We ran PBE on WMoTe4 (C2/m) and found that its computed band gap Eg is 0.66 eV.